{"compound": "cubic ordered AgI0.75Cl0.25", "space_group": "#221", "method": "DFT (r2SCAN)", "remark": "doubtful: the cell and its end members may not have kept one structure", "energy of mixing from AgCl and AgI in the Fm-3m structure [meV/atom]": 18.92}
{"compound": "Ag2ICl", "space_group": "P4/mmm", "method": "RPA@r2SCAN", "remark": "doubtful: the cell and its end members may not have kept one structure", "energy of mixing from AgCl and AgI in the Fm-3m structure [meV/atom]": 26.59}
{"compound": "cubic ordered AgI0.25Cl0.75", "space_group": "#221", "method": "hybrid DFT (HSE06)", "remark": "doubtful: it includes the strain energy of another functional's geometry", "energy of mixing from AgCl and AgI in the Fm-3m structure [meV/atom]": 14.64}